Computed values

formula  space group  theory  remark  theoretical electronic band gap [eV]
Cs2TlCl5 (cesium thallium chloride)  Pnma, No. 62  HSE06 hybrid DFT  -  2.99
Sr3Pt2O6 (strontium platinum oxide)  C2/c, No. 15  HSE06 hybrid DFT  -  3.60
Ca5Sb4 (calcium antimonide)  Cmce, No. 64  HSE06 hybrid DFT  -  0.28
K2CoS2 (potassium cobalt sulfide)  Ibam, No. 72  HSE06 hybrid DFT  -  3.70
TiAg2Zn4  Cmmm  r2SCAN meta-GGA  -  0.00
Mo2NCl8  P2/c, No. 13  HSE06 hybrid DFT  -  1.45
Na3Sm2DySe6 (sodium samarium dysprosium selenide)  C2/m, No. 12  HSE06 hybrid DFT  4f levels left out  2.56
Rb2Pm2NpS6 (rubidium promethium neptunium sulfide)  C2/m, No. 12  HSE06 hybrid DFT  4f levels left out  2.92